First-principles data

MoCl2* → MoCl* + Cl* on Mo(110) precovered with 5.3 C/nm², 1.12 nm² cell / r2SCAN+rVV10//rev-vdW-DF2 (remark: this method puts whole depositions too far uphill; the surface itself rearranges; the layer rearranges into a higher form than its reference, and a lower one may exist; the layer has a lower arrangement that the search missed) / reaction energy (each species adsorbed separately) -0.85 eV
reaction H2* → 2 H* on Ru(0001) precovered with 1.3 cymene per nm², 1.59 nm² cell, cymene: p-cymene / r2SCAN+rVV10//rev-vdW-DF2 (remark: not checked against measurements; an adsorbed state may be short-lived) / reaction energy (each species adsorbed separately) -0.88 eV